Relaxed structures from a DFT study of interstitial N at the C core of the basal 30° Shockley partial in SiC (P63mc)

They can include metastable forms and reference structures, such as a clean host or a free molecule. Learned potentials proposed many of the starting structures, and made any amorphous part.

The defect in the dipole's cell (C448NSi448, charge +2, net moment 1 μB), relaxed in r2SCAN:
897
Lattice="19.1785 -20.1684 -0.681 18.2296 20.1684 0.7312 0 0 12.3107" pbc="T T T"
C 15.362 -0.331 0.044
C 19.056 -2.834 0.142
Si 20.821 -2.201 0.124
C 9.986 -0.45 0.055
C 17.269 -17.957 0.193
Si 20.834 -17.331 0.202
C 20.899 -5.353 0.234
Si 19.108 -4.73 0.217
C 13.724 -2.852 0.238
C 24.441 -2.797 0.183
Si 15.482 -2.219 0.164
Si 26.22 -2.156 0.209
C 15.553 -15.433 0.283
C 20.889 -15.443 0.253
Si 19.114 -14.808 0.26
C 19.143 -12.914 0.288
C 24.501 -12.927 0.318
Si 15.587 -12.284 0.319
Si 20.927 -12.29 0.291
C 15.592 -10.4 0.317
C 20.934 -10.399 0.299
Si 17.37 -9.77 0.296
Si 22.715 -9.765 0.322
C 12.035 -7.884 0.344
C 17.361 -7.877 0.275
C 22.708 -7.863 0.314
Si 15.582 -7.257 0.287
Si 20.92 -7.246 0.278
C 15.558 -5.371 0.254
Si 13.779 -4.746 0.291
Si 24.476 -4.7 0.274
C 13.807 -12.901 0.359
C 10.259 -10.385 0.421
C 26.289 -10.406 0.385
Si 12.039 -9.769 0.367
Si 10.26 -7.274 0.404
Si 26.286 -7.218 0.39
C 10.256 -5.39 0.405
C 26.282 -5.303 0.356
Si 10.198 -2.334 0.388
Si 28.072 -9.772 0.451
C 28.068 -7.858 0.475
Si 8.477 -4.807 0.523
Si 29.894 -4.706 0.539
C 31.672 -5.351 0.595
C 8.467 -2.936 0.604
C 29.935 -2.801 0.595
C 3.216 -2.844 0.683
Si 4.986 -2.218 0.686
Si 31.752 -2.196 0.685
C 5.069 -0.325 0.791
C 31.869 -0.298 0.831
Si 3.316 0.313 0.801
Si 35.419 0.322 0.841
Si 30.146 0.359 0.892
C 3.429 2.202 0.886
Si 8.555 0.289 1.035
C 30.207 2.246 1.019
Si 7.03 2.806 0.976
Si 33.742 2.848 0.959
C 7.083 4.691 1.011
Si 5.298 5.342 0.975
Si 7.111 7.858 1.044
C 8.822 2.138 1.064
Si 28.493 2.971 1.142
Si 10.695 5.292 1.131
Si 32.021 5.379 1.065
C 10.689 7.205 1.127
C 28.487 4.82 1.161
Si 26.709 5.426 1.24
C 26.71 7.3 1.23
Si 12.473 7.85 1.204
Si 28.489 7.91 1.169
C 12.464 9.75 1.215
Si 24.927 10.403 1.226
C 24.931 12.288 1.222
Si 12.472 12.92 1.247
C 24.996 2.26 1.319
Si 12.516 2.777 1.344
C 12.492 4.674 1.251
C 17.866 4.725 1.35
C 23.183 4.756 1.32
Si 16.078 5.349 1.319
Si 21.403 5.377 1.338
C 16.053 7.244 1.279
C 21.386 7.267 1.307
Si 17.828 7.876 1.301
Si 23.154 7.9 1.283
C 17.818 9.765 1.292
C 23.151 9.78 1.266
Si 14.249 10.388 1.26
Si 19.596 10.399 1.293
C 14.252 12.289 1.282
C 19.603 12.293 1.303
Si 17.826 12.914 1.311
Si 23.157 12.907 1.274
C 17.851 14.804 1.344
C 23.173 14.794 1.311
Si 16.08 15.437 1.341
Si 21.405 15.43 1.348
C 14.33 2.185 1.406
C 19.706 2.216 1.42
Si 17.916 2.837 1.414
Si 23.216 2.872 1.371
C 16.13 17.333 1.402
Si 17.919 17.963 1.425
C 18.052 -0.323 1.548
C 23.355 -0.297 1.528
Si 19.803 0.321 1.521
Si 25.071 0.371 1.453
C 17.999 19.859 1.505
C 12.612 -0.357 1.625
Si 14.425 0.295 1.559
C 19.93 -17.959 1.727
Si 18.166 -17.326 1.741
C 16.391 -2.846 1.702
C 21.736 -2.823 1.685
Si 18.149 -2.211 1.664
Si 23.504 -2.186 1.686
C 18.215 -15.438 1.793
Si 16.448 -14.802 1.821
Si 21.788 -14.811 1.803
C 16.472 -12.911 1.849
C 21.818 -12.915 1.83
Si 18.253 -12.288 1.831
C 18.261 -10.401 1.834
Si 20.04 -9.768 1.834
C 14.696 -7.88 1.836
C 20.032 -7.872 1.818
Si 18.249 -7.253 1.807
C 12.896 -5.378 1.849
C 18.226 -5.364 1.766
C 23.584 -5.335 1.814
Si 16.442 -4.739 1.773
Si 21.784 -4.72 1.767
C 27.201 -2.731 1.821
Si 12.821 -2.234 1.777
Si 12.926 -12.272 1.908
Si 23.605 -12.293 1.854
C 12.928 -10.395 1.898
C 23.611 -10.397 1.869
Si 14.705 -9.77 1.859
Si 25.394 -9.763 1.914
C 25.389 -7.85 1.919
Si 12.917 -7.266 1.872
Si 23.599 -7.234 1.858
Si 11.119 -4.765 1.94
Si 27.189 -4.668 1.904
C 11.064 -2.841 1.95
Si 9.366 -9.77 1.968
C 9.365 -7.891 1.951
Si 7.588 -7.282 2.027
Si 28.967 -7.229 2.032
C 28.975 -5.32 2.047
C 7.592 -5.408 2.062
Si 5.831 -4.757 2.123
Si 29.037 -2.177 2.129
Si 32.581 -4.725 2.158
C 5.856 -2.86 2.197
C 32.628 -2.825 2.224
Si 7.628 -2.268 2.198
Si 2.34 -2.209 2.234
Si 34.429 -2.202 2.267
C 2.413 -0.313 2.317
Si 0.66 0.32 2.328
C 29.227 -0.286 2.409
C 34.514 -0.306 2.366
Si 5.959 0.297 2.367
Si 32.76 0.332 2.396
C 7.71 -0.38 2.462
Si 27.61 0.551 2.49
C 6.105 2.182 2.478
C 32.845 2.22 2.492
Si 4.328 2.829 2.45
C 4.389 4.717 2.498
Si 31.1 2.869 2.562
C 9.79 4.653 2.644
C 31.125 4.753 2.609
Si 7.998 5.315 2.574
C 8.008 7.222 2.591
C 27.608 2.361 2.698
Si 9.779 2.749 2.667
Si 29.372 5.422 2.69
C 29.376 7.296 2.698
Si 9.793 7.849 2.656
C 9.788 9.753 2.68
Si 11.571 10.39 2.745
Si 25.835 2.93 2.831
C 25.827 4.795 2.798
Si 13.397 5.326 2.791
Si 24.051 5.403 2.844
C 13.375 7.228 2.756
C 18.722 7.256 2.846
C 24.044 7.285 2.82
Si 15.155 7.865 2.806
Si 20.494 7.886 2.844
Si 25.817 7.909 2.776
C 15.144 9.758 2.805
C 20.486 9.772 2.83
C 25.817 9.783 2.757
Si 16.926 10.393 2.828
Si 22.261 10.403 2.811
C 11.57 12.299 2.771
C 16.931 12.291 2.845
C 22.268 12.292 2.815
Si 15.152 12.914 2.831
Si 20.493 12.914 2.844
C 11.6 2.134 2.888
C 22.358 2.231 2.927
Si 15.24 2.822 2.932
Si 20.576 2.85 2.945
C 15.192 4.711 2.856
C 20.529 4.737 2.888
Si 18.746 5.362 2.882
C 15.176 14.807 2.863
C 20.515 14.801 2.879
Si 18.746 15.435 2.894
C 26.047 -0.254 3.015
Si 22.445 0.337 3.044
C 17.038 2.205 2.961
C 18.791 17.329 2.955
C 15.395 -0.336 3.087
C 20.704 -0.312 3.078
Si 17.147 0.31 3.061
C 19.055 -2.835 3.217
Si 15.495 -2.224 3.228
Si 20.817 -2.201 3.2
C 17.268 -17.956 3.27
Si 20.828 -17.329 3.282
C 20.885 -15.44 3.332
Si 19.112 -14.806 3.338
C 15.567 -5.377 3.328
C 20.899 -5.355 3.312
Si 19.108 -4.731 3.293
C 13.745 -2.869 3.296
C 24.448 -2.79 3.261
Si 26.232 -2.139 3.291
Si 11.775 0.251 3.26
C 15.552 -15.433 3.359
C 13.807 -12.902 3.436
C 19.141 -12.912 3.366
C 24.5 -12.923 3.396
Si 15.587 -12.286 3.396
Si 20.925 -12.289 3.369
C 15.594 -10.403 3.392
C 20.933 -10.398 3.378
Si 12.039 -9.775 3.444
Si 17.372 -9.772 3.373
Si 22.715 -9.765 3.401
C 12.035 -7.894 3.422
C 17.365 -7.88 3.352
C 22.707 -7.863 3.392
Si 15.587 -7.263 3.364
Si 20.92 -7.246 3.356
C 26.282 -5.303 3.434
Si 13.789 -4.761 3.363
Si 24.478 -4.696 3.353
C 10.257 -10.388 3.499
C 26.289 -10.404 3.464
Si 28.072 -9.77 3.529
Si 10.255 -7.292 3.478
Si 26.285 -7.217 3.468
C 10.249 -5.422 3.483
C 28.068 -7.857 3.553
Si 8.478 -4.802 3.6
Si 29.892 -4.702 3.621
Si 10.223 -2.32 3.601
C 31.67 -5.349 3.673
C 8.474 -2.931 3.686
C 29.929 -2.796 3.681
C 3.209 -2.846 3.758
Si 4.98 -2.222 3.757
Si 31.744 -2.19 3.768
C 5.04 -0.328 3.859
C 31.843 -0.292 3.918
Si 3.3 0.315 3.871
Si 35.417 0.323 3.918
Si 8.575 0.267 3.978
Si 30.097 0.366 3.998
C 3.417 2.204 3.967
Si 33.741 2.849 4.036
C 8.808 2.143 4.13
C 30.2 2.246 4.1
Si 7.027 2.81 4.053
C 7.08 4.697 4.089
Si 5.296 5.346 4.053
Si 32.021 5.379 4.142
Si 7.111 7.861 4.123
C 10.211 -0.51 4.167
Si 28.476 2.938 4.233
C 28.483 4.804 4.239
Si 10.705 5.304 4.206
C 10.693 7.214 4.205
Si 28.487 7.91 4.246
C 12.507 4.688 4.323
Si 26.709 5.422 4.319
C 26.709 7.298 4.308
Si 12.476 7.854 4.281
C 12.466 9.753 4.292
C 23.149 9.778 4.344
Si 14.25 10.389 4.338
Si 24.925 10.399 4.306
C 24.928 12.28 4.304
Si 12.472 12.921 4.325
C 24.995 2.263 4.393
Si 12.547 2.797 4.41
Si 23.218 2.871 4.447
C 17.868 4.725 4.427
C 23.182 4.756 4.397
Si 16.08 5.35 4.394
Si 21.402 5.376 4.416
C 16.054 7.245 4.356
C 21.384 7.266 4.385
Si 17.829 7.876 4.378
Si 23.152 7.899 4.361
C 17.819 9.765 4.369
Si 19.596 10.399 4.371
C 14.253 12.291 4.36
C 19.603 12.292 4.382
Si 17.826 12.914 4.389
Si 23.156 12.906 4.352
C 17.851 14.804 4.423
C 23.171 14.791 4.388
Si 16.079 15.437 4.418
Si 21.404 15.429 4.425
Si 25.095 0.374 4.519
C 14.364 2.19 4.477
C 19.709 2.216 4.498
Si 17.921 2.837 4.49
C 16.128 17.333 4.479
Si 17.917 17.963 4.503
C 18.055 -0.322 4.624
C 23.358 -0.29 4.588
Si 14.548 0.295 4.623
Si 19.804 0.321 4.598
C 17.995 19.859 4.584
Si 18.152 -2.211 4.74
C 12.855 -0.373 4.689
C 19.928 -17.959 4.807
Si 18.164 -17.327 4.82
C 18.229 -5.366 4.844
Si 16.446 -4.741 4.85
Si 21.784 -4.719 4.844
C 16.396 -2.847 4.776
C 21.734 -2.821 4.76
Si 12.885 -2.268 4.845
Si 23.502 -2.178 4.76
C 18.214 -15.439 4.872
Si 16.447 -14.803 4.899
Si 21.787 -14.81 4.881
C 16.471 -12.911 4.928
C 21.818 -12.914 4.907
Si 18.253 -12.289 4.91
Si 23.606 -12.294 4.932
C 18.261 -10.402 4.912
C 23.611 -10.398 4.948
Si 14.711 -9.779 4.937
Si 20.04 -9.769 4.913
C 14.71 -7.896 4.913
C 20.033 -7.873 4.897
Si 12.935 -7.292 4.948
Si 18.251 -7.255 4.885
Si 23.598 -7.234 4.935
C 12.935 -5.425 4.924
C 23.583 -5.337 4.89
C 27.195 -2.734 4.899
Si 12.926 -12.273 4.985
C 12.93 -10.397 4.976
Si 9.366 -9.773 5.048
Si 25.395 -9.762 4.993
C 9.364 -7.896 5.032
C 25.389 -7.85 4.997
Si 11.163 -4.846 5.003
Si 27.188 -4.665 4.982
C 11.178 -3.016 4.998
Si 7.588 -7.282 5.105
Si 28.966 -7.229 5.11
C 7.59 -5.408 5.138
C 28.973 -5.321 5.126
Si 5.828 -4.759 5.198
Si 32.582 -4.725 5.235
Si 7.602 -2.256 5.24
Si 29.019 -2.152 5.216
C 5.842 -2.87 5.27
C 32.632 -2.826 5.298
Si 2.342 -2.209 5.312
Si 34.43 -2.202 5.343
C 7.602 -0.365 5.393
C 2.417 -0.314 5.399
C 34.519 -0.306 5.44
Si 0.661 0.319 5.408
Si 5.915 0.303 5.421
C 29.154 -0.26 5.499
Si 32.768 0.334 5.466
Si 4.326 2.834 5.527
C 6.096 2.187 5.551
C 32.845 2.222 5.568
Si 31.098 2.87 5.637
C 4.387 4.72 5.575
Si 8.007 5.312 5.647
Si 9.813 2.744 5.704
C 9.804 4.654 5.713
C 31.126 4.754 5.686
C 8.011 7.221 5.668
Si 9.795 7.852 5.733
C 27.589 2.374 5.775
Si 29.373 5.425 5.761
C 13.378 7.231 5.835
C 29.377 7.298 5.773
C 9.789 9.755 5.758
C 25.816 9.78 5.836
Si 11.571 10.392 5.822
C 11.57 12.3 5.849
C 10.266 -0.522 5.91
C 11.653 2.151 5.938
Si 25.834 2.935 5.902
C 15.197 4.715 5.936
C 25.821 4.801 5.877
Si 13.403 5.331 5.87
Si 24.049 5.404 5.921
C 18.722 7.255 5.924
C 24.042 7.286 5.897
Si 15.157 7.866 5.884
Si 20.493 7.885 5.922
Si 25.816 7.907 5.853
C 15.145 9.759 5.883
C 20.486 9.771 5.908
Si 16.926 10.394 5.906
Si 22.262 10.403 5.889
C 16.932 12.291 5.922
C 22.268 12.292 5.895
Si 15.153 12.914 5.909
Si 20.494 12.914 5.922
C 15.177 14.807 5.941
C 17.05 2.207 6.041
C 22.362 2.231 6.007
Si 15.254 2.827 6.008
Si 20.579 2.849 6.024
C 20.529 4.736 5.966
Si 18.746 5.361 5.96
C 20.515 14.801 5.958
Si 18.746 15.435 5.973
C 18.791 17.33 6.033
C 25.948 -0.285 6.056
Si 22.454 0.337 6.115
Si 27.587 0.556 6.135
C 15.441 -0.334 6.184
C 20.708 -0.311 6.158
Si 11.906 0.26 6.15
Si 17.174 0.312 6.154
C 17.267 -17.957 6.349
C 19.054 -2.834 6.297
C 24.432 -2.801 6.338
Si 15.516 -2.223 6.311
Si 20.818 -2.2 6.279
Si 20.831 -17.33 6.36
C 15.552 -15.433 6.438
C 20.887 -15.442 6.41
Si 19.113 -14.807 6.416
C 19.142 -12.913 6.444
Si 20.926 -12.29 6.447
C 17.368 -7.882 6.431
Si 15.591 -7.266 6.442
Si 20.92 -7.246 6.434
C 15.576 -5.381 6.408
C 20.899 -5.354 6.39
Si 13.801 -4.769 6.439
Si 19.108 -4.73 6.372
Si 24.473 -4.7 6.431
C 13.774 -2.879 6.38
Si 26.206 -2.143 6.355
C 13.806 -12.902 6.515
C 24.504 -12.93 6.472
Si 15.587 -12.288 6.476
C 15.595 -10.405 6.473
C 20.934 -10.399 6.456
C 26.29 -10.406 6.541
Si 12.04 -9.776 6.523
Si 17.373 -9.774 6.452
Si 22.715 -9.765 6.479
C 12.038 -7.897 6.5
C 22.708 -7.863 6.471
Si 26.285 -7.216 6.547
C 26.281 -5.301 6.513
Si 10.276 -2.333 6.478
C 10.258 -10.389 6.579
Si 28.072 -9.771 6.607
C 28.068 -7.857 6.631
Si 10.256 -7.296 6.56
C 10.255 -5.43 6.558
Si 8.49 -4.789 6.659
Si 29.895 -4.702 6.695
C 8.503 -2.909 6.719
C 31.672 -5.35 6.75
C 3.214 -2.846 6.837
C 29.937 -2.8 6.751
Si 4.986 -2.22 6.828
Si 31.753 -2.193 6.841
Si 8.687 0.233 6.782
C 5.054 -0.328 6.945
C 31.876 -0.296 6.986
Si 3.311 0.314 6.956
Si 35.416 0.322 6.997
C 3.421 2.203 7.046
Si 30.144 0.348 7.055
Si 7.055 2.785 7.11
Si 33.74 2.848 7.114
Si 5.305 5.336 7.127
C 8.865 2.109 7.167
C 30.201 2.245 7.174
C 7.096 4.68 7.161
Si 32.019 5.379 7.221
Si 7.114 7.858 7.2
Si 28.483 2.977 7.294
C 28.49 4.829 7.315
Si 10.712 5.307 7.276
C 10.695 7.215 7.281
Si 28.488 7.908 7.325
C 12.51 4.688 7.401
Si 26.71 5.426 7.395
C 16.053 7.246 7.435
C 26.709 7.3 7.386
Si 12.477 7.855 7.36
Si 23.153 7.899 7.439
C 12.467 9.754 7.37
C 17.818 9.765 7.447
C 23.15 9.779 7.423
Si 14.25 10.389 7.416
Si 19.596 10.399 7.449
Si 24.927 10.401 7.385
C 14.253 12.291 7.438
C 24.93 12.285 7.384
Si 12.473 12.921 7.403
Si 23.157 12.908 7.431
C 25 2.254 7.473
Si 12.558 2.796 7.473
Si 23.222 2.869 7.527
C 17.868 4.726 7.507
C 23.183 4.754 7.476
Si 16.08 5.35 7.475
Si 21.403 5.375 7.495
C 21.385 7.266 7.463
Si 17.829 7.876 7.457
C 19.603 12.292 7.46
Si 17.826 12.914 7.467
C 17.851 14.804 7.501
C 23.173 14.792 7.468
Si 16.079 15.437 7.496
Si 21.406 15.429 7.503
Si 25.072 0.356 7.6
C 14.37 2.192 7.55
C 19.711 2.216 7.579
Si 17.922 2.838 7.572
C 16.128 17.334 7.558
Si 17.917 17.963 7.582
C 12.807 -0.364 7.718
C 18.064 -0.32 7.717
C 23.346 -0.297 7.684
Si 14.532 0.298 7.686
Si 19.811 0.321 7.685
C 17.996 19.859 7.665
C 21.732 -2.823 7.842
Si 18.156 -2.209 7.825
Si 23.5 -2.184 7.841
C 19.931 -17.96 7.885
Si 18.166 -17.328 7.898
C 18.216 -15.44 7.95
C 18.23 -5.365 7.924
Si 16.447 -4.74 7.931
Si 21.783 -4.72 7.924
C 16.399 -2.845 7.865
Si 12.88 -2.251 7.899
Si 16.448 -14.803 7.977
Si 21.794 -14.816 7.957
C 16.472 -12.912 8.007
C 21.821 -12.918 7.985
Si 18.254 -12.29 7.988
Si 23.61 -12.299 8.009
C 18.262 -10.402 7.991
C 23.612 -10.401 8.025
Si 14.708 -9.774 8.015
Si 20.041 -9.769 7.991
C 14.704 -7.887 7.991
C 20.033 -7.873 7.975
Si 12.927 -7.277 8.024
Si 18.251 -7.254 7.964
Si 23.598 -7.234 8.014
C 12.92 -5.399 7.999
C 23.583 -5.336 7.971
C 11.139 -2.915 8.027
C 27.207 -2.721 7.971
Si 12.926 -12.272 8.065
C 12.93 -10.395 8.056
Si 9.366 -9.77 8.127
Si 25.395 -9.764 8.07
C 9.365 -7.891 8.114
C 25.389 -7.851 8.075
Si 11.149 -4.794 8.06
Si 27.191 -4.66 8.057
Si 7.593 -7.27 8.182
Si 28.967 -7.228 8.187
C 7.603 -5.386 8.212
C 28.976 -5.319 8.203
Si 5.837 -4.751 8.27
Si 32.581 -4.725 8.313
C 5.873 -2.856 8.338
Si 7.649 -2.251 8.281
Si 29.051 -2.164 8.29
C 32.63 -2.826 8.379
Si 2.344 -2.209 8.387
Si 34.43 -2.202 8.423
C 7.772 -0.363 8.365
C 2.421 -0.315 8.477
C 34.518 -0.307 8.523
Si 0.664 0.319 8.487
Si 6.01 0.294 8.465
Si 27.638 0.552 8.507
C 29.274 -0.293 8.597
Si 32.765 0.331 8.551
C 6.128 2.172 8.616
C 32.845 2.22 8.648
Si 4.344 2.821 8.598
Si 31.098 2.867 8.713
C 4.398 4.71 8.651
Si 8.007 5.305 8.722
C 8.011 7.215 8.745
Si 9.833 2.763 8.751
C 9.807 4.657 8.783
C 31.126 4.753 8.766
Si 29.373 5.423 8.845
Si 9.795 7.847 8.812
C 9.789 9.752 8.836
C 27.622 2.37 8.86
C 13.376 7.229 8.915
C 29.377 7.298 8.856
Si 25.818 7.908 8.931
C 25.817 9.781 8.914
Si 11.571 10.39 8.9
C 11.57 12.299 8.926
C 11.649 2.137 9.002
Si 25.853 2.925 8.979
C 15.192 4.713 9.016
C 20.529 4.737 9.045
C 25.829 4.794 8.953
Si 13.398 5.329 8.95
Si 18.746 5.362 9.04
Si 24.054 5.401 8.998
C 18.722 7.255 9.002
C 24.045 7.285 8.975
Si 15.156 7.865 8.963
Si 20.494 7.886 9
C 15.144 9.758 8.961
C 20.486 9.771 8.986
Si 16.926 10.393 8.984
Si 22.261 10.403 8.966
C 16.931 12.29 9
C 22.267 12.292 8.972
Si 15.152 12.913 8.987
Si 20.493 12.914 9
C 15.177 14.807 9.019
C 20.515 14.802 9.035
Si 18.746 15.435 9.05
C 17.041 2.206 9.121
C 22.361 2.231 9.086
Si 15.245 2.825 9.09
Si 20.578 2.849 9.104
C 18.793 17.33 9.111
N 10.394 -0.535 9.174
C 20.708 -0.311 9.246
C 26.063 -0.246 9.161
Si 11.908 0.255 9.195
Si 17.152 0.312 9.235
Si 22.453 0.338 9.203
C 15.401 -0.331 9.267
C 17.269 -17.957 9.427
Si 20.838 -17.334 9.436
C 19.054 -2.833 9.381
C 24.451 -2.788 9.413
Si 15.498 -2.22 9.391
Si 20.818 -2.2 9.361
Si 26.236 -2.125 9.436
C 15.553 -15.433 9.515
C 20.891 -15.446 9.486
Si 19.115 -14.81 9.493
C 19.143 -12.915 9.522
Si 20.928 -12.292 9.524
C 20.934 -10.4 9.534
Si 17.371 -9.771 9.529
C 17.364 -7.879 9.508
C 22.707 -7.864 9.549
Si 15.586 -7.26 9.52
Si 20.92 -7.246 9.513
C 15.566 -5.374 9.486
C 20.899 -5.354 9.47
Si 13.789 -4.754 9.517
Si 19.107 -4.729 9.452
Si 24.48 -4.694 9.507
C 13.746 -2.861 9.459
C 13.807 -12.901 9.593
C 24.507 -12.936 9.55
Si 15.588 -12.286 9.553
C 15.594 -10.402 9.551
C 26.29 -10.408 9.618
Si 12.039 -9.769 9.601
Si 22.715 -9.766 9.556
C 12.035 -7.884 9.578
Si 10.258 -7.274 9.634
Si 26.286 -7.216 9.622
C 10.258 -5.391 9.63
C 26.284 -5.301 9.588
Si 10.29 -2.272 9.556
Si 8.96 0.273 9.642
C 10.258 -10.385 9.657
Si 28.072 -9.772 9.684
C 28.068 -7.858 9.708
Si 8.494 -4.764 9.738
C 31.672 -5.352 9.828
Si 29.895 -4.706 9.776
C 8.507 -2.846 9.812
C 29.936 -2.806 9.839
C 3.223 -2.842 9.91
Si 4.998 -2.221 9.891
Si 31.751 -2.191 9.924
C 5.107 -0.33 9.995
Si 3.334 0.311 10.02
C 31.865 -0.295 10.081
Si 35.421 0.322 10.075
Si 30.122 0.357 10.134
C 3.435 2.198 10.119
C 8.889 2.102 10.212
Si 7.067 2.761 10.177
Si 33.742 2.848 10.191
C 7.103 4.663 10.239
Si 5.311 5.328 10.204
C 30.211 2.242 10.258
Si 32.021 5.379 10.297
Si 7.114 7.856 10.278
Si 28.489 2.938 10.372
C 28.487 4.804 10.399
Si 10.701 5.294 10.364
C 10.69 7.206 10.362
Si 12.474 7.85 10.439
Si 28.488 7.911 10.403
C 12.465 9.75 10.448
C 25.004 2.266 10.549
C 12.499 4.68 10.481
Si 26.713 5.42 10.472
C 16.052 7.244 10.514
C 21.386 7.267 10.54
C 26.711 7.298 10.464
Si 17.828 7.876 10.535
Si 23.154 7.9 10.516
C 17.818 9.765 10.525
C 23.151 9.78 10.499
Si 14.249 10.387 10.494
Si 19.596 10.399 10.527
Si 24.927 10.404 10.46
C 14.253 12.289 10.515
C 19.603 12.293 10.537
C 24.931 12.288 10.457
Si 12.473 12.919 10.48
Si 17.826 12.914 10.545
Si 23.157 12.908 10.505
C 23.175 14.795 10.539
C 14.348 2.19 10.634
Si 12.535 2.788 10.56
Si 23.223 2.871 10.602
C 17.865 4.725 10.586
C 23.184 4.756 10.553
Si 16.076 5.348 10.555
Si 21.404 5.376 10.572
C 17.851 14.804 10.578
Si 16.08 15.436 10.574
Si 21.407 15.431 10.578
C 16.13 17.333 10.636
Si 25.119 0.383 10.659
C 19.705 2.215 10.657
Si 17.915 2.836 10.652
Si 17.92 17.963 10.659
C 18 19.858 10.742
C 12.739 -0.352 10.816
C 18.043 -0.321 10.797
C 23.381 -0.289 10.754
Si 14.486 0.298 10.782
Si 19.799 0.321 10.764
C 16.384 -2.841 10.945
C 21.74 -2.819 10.918
Si 18.146 -2.209 10.904
Si 23.511 -2.179 10.915
C 19.934 -17.961 10.961
Si 18.168 -17.329 10.974
C 18.217 -15.44 11.027
Si 21.793 -14.816 11.034
Si 18.248 -7.252 11.041
C 18.224 -5.363 11.002
C 23.586 -5.335 11.045
Si 16.439 -4.737 11.01
Si 21.786 -4.718 11
Si 12.857 -2.237 10.995
Si 16.448 -14.803 11.055
C 16.472 -12.911 11.084
C 21.822 -12.919 11.062
Si 12.926 -12.27 11.141
Si 18.254 -12.289 11.065
Si 23.609 -12.298 11.086
C 12.929 -10.392 11.132
C 18.261 -10.401 11.068
C 23.612 -10.4 11.101
Si 14.706 -9.77 11.092
Si 20.04 -9.769 11.068
Si 25.395 -9.764 11.147
C 14.699 -7.881 11.068
C 20.031 -7.872 11.053
Si 12.923 -7.267 11.103
Si 23.599 -7.233 11.09
C 12.91 -5.384 11.08
Si 11.14 -4.771 11.148
Si 27.189 -4.667 11.135
C 11.109 -2.878 11.132
C 27.199 -2.732 11.053
Si 9.368 -9.764 11.203
C 9.368 -7.879 11.188
C 25.39 -7.85 11.151
Si 7.591 -7.271 11.254
Si 28.966 -7.231 11.265
C 7.598 -5.385 11.283
C 28.974 -5.324 11.281
Si 5.824 -4.767 11.349
C 8.929 -0.324 11.335
Si 32.583 -4.727 11.39
C 5.836 -2.866 11.422
Si 7.6 -2.35 11.423
Si 29.024 -2.166 11.363
C 32.634 -2.828 11.456
Si 2.351 -2.209 11.465
Si 34.433 -2.203 11.5
C 2.437 -0.314 11.547
C 29.17 -0.268 11.642
C 34.524 -0.307 11.599
Si 0.672 0.318 11.56
Si 5.944 0.294 11.572
Si 32.775 0.332 11.622
C 6.137 2.17 11.699
C 32.85 2.221 11.726
Si 4.343 2.822 11.677
C 4.398 4.709 11.729
Si 31.105 2.871 11.788
C 31.128 4.754 11.843
Si 8.001 5.303 11.802
C 8.008 7.214 11.823
C 7.624 -0.407 11.87
C 27.597 2.362 11.936
Si 9.796 2.719 11.871
C 9.788 4.632 11.871
Si 29.375 5.424 11.916
C 29.378 7.298 11.931
Si 9.792 7.846 11.89
C 9.787 9.751 11.913
C 25.826 4.798 12.033
Si 13.392 5.321 12.031
C 13.373 7.224 11.992
Si 15.154 7.863 12.041
Si 25.819 7.91 12.008
C 15.143 9.756 12.038
C 25.819 9.785 11.99
Si 11.57 10.389 11.978
Si 22.262 10.404 12.043
C 11.57 12.298 12.004
C 22.268 12.294 12.048
C 11.612 2.143 12.097
Si 25.832 2.935 12.06
C 15.187 4.709 12.095
C 20.53 4.737 12.121
Si 18.746 5.362 12.116
Si 24.051 5.405 12.076
C 18.723 7.255 12.079
C 24.045 7.287 12.053
Si 20.494 7.886 12.077
C 20.487 9.772 12.063
Si 16.925 10.393 12.062
C 16.931 12.29 12.078
Si 15.152 12.913 12.064
Si 20.494 12.915 12.077
C 15.178 14.806 12.097
C 20.517 14.804 12.112
Si 18.748 15.435 12.127
C 25.993 -0.276 12.249
Si 27.616 0.552 12.151
C 17.029 2.205 12.2
C 22.362 2.231 12.161
Si 15.23 2.82 12.172
Si 20.577 2.849 12.179
C 18.797 17.331 12.188
C 20.714 -0.311 12.314
Si 11.759 0.258 12.293
Si 17.129 0.311 12.316
Si 22.46 0.338 12.271
